SrRh2Ga2 in P4/nmm, #129 by MACE-MPA-0 (machine-learned potential) (remark: without LO-TO splitting) => top optical phonon 199 cm⁻¹